## reaction Ir(EtCp)(chd)* + O* → Ir(cyclo[CH2CHCHCHCHCH])(EtCp)* + OH* on Ir(100), chd: 1,3-cyclohexadiene
harmonic transition-state theory on rev-vdW-DF2 results
remark: this method missed its lab check on barriers; an adsorbate's ring lies on the surface, and has nearly left its metal; a lower path, on which other bonds change too, may exist
log10 of the backward rate constant in s⁻¹ (300 °C, per site at unit coverages): -31.3

## hexagonal La2O3 (P-3m1), N at the O position, N↑ − N↓ equivalent to 2 μB at q = +3 and 1 μB at q = +2
HSE06 + one-dimensional multiphonon theory results
remark: one charge is never the lowest (negative U); the host also self-traps holes; such values missed their lab check badly, and real capture can be far faster
direct multiphonon capture cross-section at 300 K (hole capture at charge +2): 5e-18 cm²
direct multiphonon capture cross-section at 150 K (hole capture at charge +2): 4.8e-19 cm²
direct multiphonon capture cross-section at 450 K (hole capture at charge +2): 1.4e-17 cm²
direct multiphonon capture coefficient at 300 K (hole capture at charge +2): 3.9e-11 cm³/s
activation energy of the capture cross-section near 300 K (hole capture at charge +2): 0.07 eV

## amorphous ZrO2 on amorphous Al2O3, Zr atom (bonded to 5 O at 2.05 to 2.14 Å; 2.5 Å from the defect's centre; 0.9 Å into the amorphous ZrO2 from the interface) at an O vacancy (charge -1; spin moment 1 μB; 1.9 Å into the amorphous ZrO2 from the interface) in a stack
HSE06 results
remark: one small model of the interface
intrinsic-atomic-orbital (IAO) charge of Zr (ground state): 1.20 e

## α-In2Se3-type Ga2Se2Te monolayer ordered Se-Ga-Se-Ga-Te upward, E(AbCaB) − E(polar, fourfold metal below), AbCaB with sixfold metals and centred middle anion on its own relaxed lattice
r2SCAN+rVV10 results
remark: not checked against measurements; the gap closes away from the polar form, so it's sensitive to the k-mesh
energy relative to the polar form: 420.69 meV per 5-atom cell

## near-interface Si dangling bond with three N back-bonds at Si3N4 on both polar faces of Al0.25Ga0.75N, 1.0 Å into the amorphous Si3N4 from interface 2, the N face, (000-1), of Al0.25Ga0.75N against Si3N4, total charge 0, reaction: Si-H + H2O → Si-OH + H2
r2SCAN results
remark: one path at one site in one model; not checked against measurements
energy of the initial state relative to the neutral passivated site alone and H2O in the gas: -0.13 eV
energy of the transition state relative to the neutral passivated site alone and H2O in the gas: 1.60 eV
energy of the final state relative to the neutral passivated site alone and H2O in the gas: 0.14 eV

## amorphous indium gallium zinc oxide (In:Ga:Zn = 5:1:3 in atomic ratio) with interstitial oxygen, charge -2, as an oxide ion, with O bonded to Ga at 1.90 Å, Zn at 1.94 Å, In at 2.12 Å
r2SCAN results
remark: a learned potential made the glass
highest harmonic wavenumber of the defect's atoms, with the host held: 587 cm-1
Bader charge of that O: -1.30 e

## amorphous indium gallium zinc oxide with an atomic ratio of In:Ga:Zn = 3:2:1, O atom (neighbours Ga at 1.89 Å (which has 4 O), In at 2.25 Å (5 O), In at 2.35 Å (6 O), In at 2.36 Å (5 O); 2.48 Å from the defect) at an O vacancy holding one H (charge +1; as H on metal; the missing O was bonded to 4 In; nearest metals In at 2.0 Å, In at 2.2 Å, In at 2.2 Å, In at 2.3 Å and Ga at 3.3 Å)
r2SCAN ΔSCF results
remark: not checked against measurements; a learned potential made the glass; without the cell's charged background, about 0.2 eV higher per unit of positive charge
core-level O 1s binding-energy shift (relative to its element's mean in the defect-free film): -0.11 eV

## non-crystalline In-Ga oxide of metal composition In:Ga = 1:2, O atom (neighbours Ga at 1.82 Å (which has 4 O), In at 2.17 Å (5 O), Ga at 2.17 Å (5 O), In at 2.29 Å (6 O)), melt-quench model no. 6, without defects, 1 eV smearing, energy calibration from the experimental ZnO peak position
r2SCAN with a full core hole results
remark: not checked against measurements; a learned potential made the glass
peak cross-section of the O K-edge absorption (1st of 2 peaks): 1.15 Mb
peak cross-section of the O K-edge absorption (2nd of 2 peaks): 0.93 Mb

## NH3* dissociation to NH2* and H* on the Mo(321) surface at a Cp precoverage of 2.4 nm⁻², cell cross-section 1.67 nm^2
r2SCAN+rVV10//rev-vdW-DF2 results
remark: the same calculation in rev-vdW-DF2 missed its lab check on clean surfaces' barriers; the layer has a lower arrangement that the search missed
activation barrier from the adsorbed reactant: 0.69 eV

## bare (110) surface of NiAl, ordered monolayer of the carboxylic acid C13H26O2 (R-COOH → RCOO* + ½ H2, R = dodecyl), molecular coverage 4.33 nm⁻², 1 per periodic cell
BEEF-vdW on rev-vdW-DF2 geometries results
remark: this kind of calculation missed its lab check; such changes were mostly too negative
change in work function on coating: -1.73 eV

## near-interface Ge dangling bond (back bonds: 2 Ge, 1 O) in HfO2 on Ge(001), 0.4 Å into the Ge from interface 2, the lower (001) face of Ge against HfO2, total charge 0, reaction: Ge-H + H2O → Ge-OH + H2
r2SCAN results
remark: one path at one site in one model; an end point may not be fully relaxed; may include a change elsewhere in the stack; the path dips below its start; not checked against measurements
energy of the initial state relative to the neutral passivated site alone and H2O in the gas: -0.01 eV

## polar o-HfO2 co-doped on the cation sublattice with Y (6.25%) and Mo (3.12%), zero external stress, single Hf29Y2MoO64 SQS cell, concerted ferroelectric switching by O migration across the cation layers via Pbcm
PBEsol results
remark: the same calculation in r2SCAN+rVV10 missed its lab check; real films switch at far lower fields
intrinsic coercive field from the path's steepest slope (forward): 18.5 MV/cm
intrinsic coercive field from the path's steepest slope (backward): 18.6 MV/cm

## gaseous CrS, name: chromium monosulfide
G0W0@ωB97X-D3(BJ)//ωB97X-D3(BJ) results
remark: not checked against measurements; spin-contaminated
binding energy of occupied level 1 (counted from the highest, with levels of like energy grouped): 7.5 eV
binding energy of occupied level 2 (counted from the highest, with levels of like energy grouped): 8.2 eV
binding energy of occupied level 3 (counted from the highest, with levels of like energy grouped): 8.8 eV
binding energy of occupied level 4 (counted from the highest, with levels of like energy grouped): 9.0 eV
binding energy of occupied level 5 (counted from the highest, with levels of like energy grouped): 9.1 eV
binding energy of occupied level 6 (counted from the highest, with levels of like energy grouped): 9.6 eV

## gas-phase dissociative ionization e⁻ + SbMe2(OSiMe3) → SbMe2⁺ + OSiMe3 + 2 e⁻
r2SCAN-D4//ωB97X-D3(BJ) results
remark: not checked against measurements
thermochemical threshold energy at 0 K: 11.13 eV

## cubic Y2O3 (Ia-3), Ge-Zr pair (Ge_Y–Zr_Y), charge +1, spin 1/2, on the Y site with 6 O at a mean 2.28 Å and the Y site with 6 O at a mean 2.28 Å, about C1 symmetry, nucleus: O with 1 Ge at 1.85 Å and 3 Y at 2.34 to 2.52 Å, 1.85 Å from the atom with the most spin
DD-PBE0 on HSE06 geometries results
remark: this charge is never the stable one
isotropic ¹⁷O hyperfine coupling a: -49.9 MHz
axial ¹⁷O hyperfine coupling b (A∥ = a + 2b): -13.3 MHz
quadrupole coupling eQVzz/h of ¹⁷O: -5.38 MHz
net spin on the atom (in its Voronoi cell): 0.081 electrons

## Ruddlesden-Popper Sr5Ti4O13 with 1 Sn for Ti in 2 formula units, stress-free, space group C2
r2SCAN+rVV10 results
remark: not checked against measurements
largest displacement of O from its ideal site: 0.35 Å

## hexagonal GaN, Sc-vacancy pair (Sc_Ga–V_Ga), charge -1, spin 1, about Cs symmetry, nucleus: Ga with 4 N at 1.92 to 1.94 Å, 1.93 Å from the atom with the most spin, mean of 2 alike
DD-PBE0 on HSE06 geometries results
remark: the isotropic part lacks core polarization
isotropic ⁶⁹Ga hyperfine coupling a: -46.2 MHz
axial ⁶⁹Ga hyperfine coupling b (A∥ = a + 2b): 1.69 MHz

## a-HfO2-coated MoS2 monolayer, O vacancy (charge +2; 3.1 Å into the amorphous HfO2 from the interface; nearest its centre are Hf at 2.1 Å, Hf at 2.2 Å and O at 2.2 Å) in a stack
PBEsol on HSE06+D3(BJ) geometries results
remark: atoms' shifts narrowly missed their lab check; one small model of the interface
initial-state O 1s binding-energy shift caused by the defect (mean over 2 atoms 2.8 Å from the defect's centre, the lower in value of 2 sorts there): 0.42 eV
initial-state O 1s binding-energy shift caused by the defect (one atom 2.8 Å from the defect's centre, the higher in value of 2 sorts there): 0.66 eV
initial-state O 1s binding-energy shift caused by the defect (one atom 3.0 Å from the defect's centre): 0.45 eV
initial-state O 1s binding-energy shift caused by the defect (one atom 3.1 Å from the defect's centre): 0.50 eV
initial-state Hf 4f binding-energy shift caused by the defect (one atom 3.2 Å from the defect's centre): 0.34 eV
initial-state O 1s binding-energy shift caused by the defect (one atom 3.3 Å from the defect's centre, the lower in value of 2 sorts there): 0.28 eV

## Ta4N5 (I4/m), solute Mo atoms, chemical potentials bounded by the elemental phases or spontaneous vacancy formation, competing compounds not considered
RPBE on r2SCAN geometries results
remark: not checked against measurements
equilibrium activation energy of diffusion as an interstitial, from its most stable site (Ta-rich): 5.24 eV
equilibrium activation energy of diffusion as an interstitial, from its most stable site (N-rich): 7.01 eV

## bare, unpassivated (0001) surface of the α polymorph of Al2O3, surface O atom (bonded to 3 Al, and to Ti of the adsorbate; 0.1 Å below the adsorbate-free surface's top heavy atom; one of 3 alike) beside intact adsorbed TiF4, coverage = 0.73/nm2
r2SCAN ΔSCF on r2SCAN+rVV10 geometries results
remark: its lab check passed, but had no case like this; partly dissociated, with a bond stretched by over 18%
core-level O 1s binding energy (from the vacuum level of the adsorbate-free surface, calibrated to one measured line): 536.40 eV
core-level O 1s binding-energy shift (relative to the substrate's own line): 1.07 eV
initial-state part of the O 1s shift (relative to the substrate's own line): 1.15 eV
final-state (screening) part of the O 1s shift (relative to the substrate's own line): -0.08 eV

## non-crystalline In-Ga oxide of metal composition In:Ga = 3:1, In atom (neighbours O at 2.09, 2.10, 2.12 and 2.14 Å; nearest metal Ga at 3.00 Å; 2.56 Å from the defect) at an O vacancy with one H 3.9 Å away (charge 0; as H on metal; the missing O was bonded to 1 In and 2 Ga; the metals nearest to the vacant site are Ga at 1.4 Å, In at 2.2 Å, In at 2.5 Å, In at 2.6 Å and In at 3.6 Å)
LAK on r2SCAN geometries results
remark: a learned potential made the glass; this form is never the stable one in HSE06
net s spin on the atom (in its PAW sphere): 0.007 electrons
net p spin on the atom (in its PAW sphere): 0.012 electrons
net d spin on the atom (in its PAW sphere): 0.007 electrons

## Ni3Si (Pm-3m), vacancy-mediated Co diffusion, on the Ni sublattice, in a pair with one Ni vacancy
PBEsol on r2SCAN geometries results
remark: not checked against measurements
solute-vacancy binding energy (positive if they attract): 0.03 eV

## WS2 (2H polytype, P63/mmc) containing 7.7×10²⁰ Mo atoms per cm³ on 4.17% of its W lattice sites, bulk layered structure, periodically repeated neutral impurities, r2SCAN+rVV10 lattice of the pure host, spin-orbit coupling not included
LAK on r2SCAN+rVV10 geometries results
remark: not checked against measurements
number of free carriers per dopant in the host's bands: 0.00

## monoclinic HfO2 (P21/c), C-Sn pair (C_O–Sn_Hf), O sublattice position coordinated by 3 Hf atoms, mean separation 2.08 Å, total spin magnetization 1 μB (charge state +1), 2 μB (charge state 0)
r2SCAN results
remark: one charge is never the lowest (negative U); the spin is unsure; such energies were too low in their lab check
vertical photoionization energy (electron release from charge 0): 4.52 eV